Computed values

formula & system & functional & shortest bond of N (at its best place at the wall) [Å] & Bader charge of N (at its best place at the wall) [e] & shortest bond of N (in its preferred domain) [Å] & Bader charge of N (in its preferred domain) [e] \\
\hline
N substituting for O at the 180° domain wall on (010) in ferroelectric orthorhombic (Pca2_1) HfO$_{2}$ & with the tetragonal pattern kept and the polar layers in register, at +1% biaxial strain across the polar axis, charge -1, defect at (0.25, 0.75, 0.25) of the non-polar parent's cell, 3-fold O site, one defect per 53 Å² of wall & r2SCAN+rVV10 & 2.05 & -1.76 & 2.00 & -1.71 \\